{"compound": "HfC (hafnium(IV) carbide)", "space_group": "Fm-3m, no. 225", "system": "vacancy-mediated migration of Al, on C's site, paired with a vacancy of C", "method": "r²SCAN", "Bader atomic charge of aluminum in the transition-state configuration [e]": 0.30, "μ(Al) at the transition state [μ_B]": 0, "relaxation volume at the saddle point [Å3]": 18.9, "closest Al-C contact in the saddle-point configuration [Å]": 1.95, "closest Al-Hf contact in the saddle-point configuration [Å]": 2.50}
{"compound": "Zr at an Ta site in a-TaC", "system": "mean over sites", "method": "PBEsol on r2SCAN geometries", "remark": "not checked against measurements; a learned potential made the glass; sites were chosen for an easy hop of the host's atom", "impurity–vacancy binding energy with a neighboring V_Ta (positive values mean attraction) [eV]": 0.27, "E_m into a neighbouring V_Ta [eV]": 1.04, "vacancy-hop activation energy relative to Ta self-diffusion (migration barrier difference minus binding energy) [eV]": -0.72}
{"compound": "non-polar orthorhombic (Pbcn) HfO2 with S on 1.56% of the anion sites", "system": "stress-free, Hf32O63S cell", "method": "GGA-PBEsol", "remark": "not checked against measurements", "ΔE relative to the polar Pca2_1 phase [meV per formula unit]": 46.9}
{"compound": "Si2N2O (disilicon dinitride oxide)", "space_group": "Cmc21, no. 36", "system": "sinoite structure, axes c < b < a, in tension along [100], other stresses relaxed", "method": "GGA-PBEsol", "remark": "not checked against measurements; in r2SCAN an instability sets in before the peak; the crystal gives way abruptly", "nominal tensile strain at the stress maximum [%]": 31.2}
{"compound": "amorphous InGaZnO_x (In/Ga/Zn molar ratio 3/2/1)", "system": "In atom (bonded to 6 O at 2.12 to 2.26 Å), defect-free, quenched sample 4", "method": "HSE06 on r2SCAN geometries", "remark": "such values missed their lab check, which had only other elements; a learned potential made the glass", "¹¹⁵In NMR quadrupolar coupling parameter C_Q [MHz]": 208}
{"compound": "ferroelectric o-phase (Pca21) ZrO2 (001) layer between two grounded Ir (110) contacts", "system": "8 cation planes thick, fcc Ir strained to fit the film, abrupt single-domain model, polarization counted from cubic fluorite, polarized from bottom to top, with one O moved from the film's outermost layer into the electrode at the bottom interface, one per 80 Å², neutral cell", "method": "RPBE on r2SCAN+rVV10 geometries", "remark": "the same calculation in r2SCAN+rVV10 missed its lab check", "net energy of relocating that O atom into the electrode [eV]": 4.30}
{"compound": "AlAs (aluminium arsenide)", "system": "vacancy–Be complex (V(As)–Be(Al)), charge 0", "method": "r²SCAN", "remark": "such values missed their lab check; one k-point can split like atoms by about 0.3 eV", "initial-state chemical shift of the As 3d binding energy with respect to the defect-free host, averaged over 3 atoms located 2.8 Å from the center of the defect [eV]": -0.16, "initial-state chemical shift of the As 3d binding energy with respect to the defect-free host, averaged over 6 atoms located 4.2 Å from the center of the defect [eV]": 0.09}
{"compound": "a-TeO2", "system": "reaction Te-O + NH3 → Te-NH2 + H-O of one molecule with one Te-O bond, at one 1.99 Å bond picked as typical, with the attacked Te bonded to 4 O, and the leaving O to 2 Te at an angle of 123° to the bond", "method": "rev-vdW-DF2 on r2SCAN+rVV10 geometries", "remark": "barely checked against measurements; a learned potential made the glass; probably about 0.2 eV too low, to judge by coupled cluster on molecules; the attacked bond doesn't fully break", "E_TS (vs. free gas + empty glass) [eV]": 1.75}
{"compound": "ordered GeSe0.25S0.75", "space_group": "P-1, no. 2", "system": "Na in an interstitial position (Na(i)), an ordered alloy", "method": "DD-RSH-CAM", "distance between Na and its nearest neighbor S in the +1 charge state [Å]": 2.50}
{"compound": "NH3-mediated hydrolytic cleavage of the silicon–hydrogen bond of Si(SiH3)(OH)2-H (a molecular model of silicon) in water", "system": "3 further explicit waters, etchant at 1 mol/L, associative path", "method": "DLPNO-CCSD(T)/CBS//B3LYP-D4 plus ωB97M-V/SMD solvation", "remark": "this method missed its lab check; the change with temperature is unreliable", "base-10 logarithm of the per-bond Eyring rate in s⁻¹ at 80 °C and an etchant concentration of 1 mol L⁻¹": -0.8}
{"compound": "clean NiSi(010) (Pnma setting, b the shortest axis)", "system": "surface Ni atom (bonded to 5 Si, and to Zn of the adsorbate; 0.1 Å below the adsorbate-free surface's top heavy atom) beside intact adsorbed ZnEt2, coverage 0.44 per nm²", "method": "r2SCAN on r2SCAN+rVV10 geometries", "remark": "the thin slab distorts; the surface is metastable, as it has a lower form; at best metastable, as a reacted form is lower", "atoms-in-molecules (AIM) charge on Ni in the ground state [e]": -0.34, "final-state partial charge on Ni from Bader analysis, including the charge of the core hole [e]": 0.02}
{"compound": "a-Na2Si2O5", "system": "one He atom", "method": "PBE0-D3(BJ) on r2SCAN+rVV10 geometries", "remark": "not checked against measurements; a learned potential made the glass", "solution energy at the most stable site (relative to the free gas, negative if bound, median of 5 cells) [eV]": -0.02}
{"compound": "GaN (gallium mononitride)", "system": "Zn–Be complex (Zn(Ga)–Be(Ga)), net spin 1 μB at charge +1 and 0 μB at charge 0", "method": "HSE06 + one-dimensional multiphonon theory", "remark": "one charge is never the lowest (negative U); from an extrapolated curve; such values missed their lab check badly, and real capture can be far faster", "hole-capture cross section of the 0 charge state at 300 K, direct multiphonon process [cm²]": 8.4e-16, "hole-capture cross section of the 0 charge state at 150 K, direct multiphonon process [cm²]": 8.3e-16, "hole-capture cross section of the 0 charge state at 450 K, direct multiphonon process [cm²]": 8.6e-16, "hole trapping coefficient at 300 K via direct multiphonon emission, trap charge state 0 prior to capture [cm³/s]": 8.4e-09, "activation energy of the hole capture cross section near 300 K for charge state 0 [eV]": 0.00}
{"compound": "(Be, Hf)-codoped w-GaN with Be on 16.7% and Hf on 16.7% of cation sites", "system": "stress-free, one quasi-random Ga32Be8Hf8N48 cell", "method": "r2SCAN+rVV10", "remark": "not checked against measurements", "k_t² [%]": 9.0}
{"compound": "As substituting for Se in freestanding pentagonal-structured monolayer PdSe2", "method": "r2SCAN+rVV10", "favored charge state with the Fermi energy at the gap centre [e]": 0.00}
{"compound": "beta-trisilicon tetranitride", "space_group": "P63/m, no. 176", "system": "Tc substituting for Si (Tc(Si)), charge 0, spin 1/2, about Cs symmetry, nucleus: N with 2 Si at 1.70 to 1.72 Å and 1 Tc at 1.87 Å, 1.87 Å from the atom with the most spin", "method": "r2SCAN on HSE06 geometries", "¹⁴N nuclear quadrupole coupling constant [MHz]": 0.82, "spin density integrated over the atom's Voronoi cell [electrons]": 0.003}